Crystal; Symmetry; Case; Theory; First inflection of the O K edge in HSE06 [eV]; First peak of the O K edge in HSE06 [eV]; Cross-section at the first peak of the O K edge in HSE06 [Mb]; Tallest peak of the O K edge in HSE06 [eV]
tetragonal Cu2 H12 N4 O4 S1; P-421c; element: O, hole: whole; HSE06, with a whole hole; 535.1; 536.1; 2.255; 536.1